DFT results

Within r2SCAN, Mo3Al in Pm-3n (Cr3Si-type structure, in shear on (001) along [110], other stresses relaxed) is found to have a Mo-Al bond length (most elongated bond of this type) under a shear strain of 17.5% of 2.932 Å, a Mo-Al bond length (most elongated bond of this type) under a shear strain of 21% of 2.977 Å, a Mo-Al bond length (most elongated bond of this type) under a shear strain of 24.5% of 3.027 Å, a Mo-Al bond length (most elongated bond of this type) under a shear strain of 28% of 3.079 Å, a Mo-Al bond length (most elongated bond of this type) under a shear strain of 31.5% of 3.132 Å and a Mo-Al bond length (most elongated bond of this type) under a shear strain of 35% of 3.187 Å.